Computed values

When CaY4Rh5 intermetallic in P4/mmm, #123 is calculated with r2SCAN, the lattice parameter along the a axis is 3.423 Å, the cell length c is 16.99 Å, the calculated density is 7.592 g/cm3, the nearest-neighbor distance averaged over all atoms is 2.925 Å and the minimum distance between any two atoms is 2.876 Å.